{"compound": "orthorhombic In(SH)S", "space_group": "#31", "method": "r2SCAN shifted to the HSE06 gap", "theoretical absorption onset energy minus bandgap [eV]": 0.22, "absorption threshold for vertical transitions at α = 10 μm⁻¹ [eV]": 3.30, "α_dir(589 nm) [per μm]": 0.91, "ideal solar cell efficiency for a 0.5 μm thick absorber with direct absorption only [%]": 18.6}